Calculated properties

| formula | symmetry | theory | largest on-site spin moment [μ_B] |
|---|---|---|---|
| BaMoF6 | R-3 | HSEsol | 1.722 |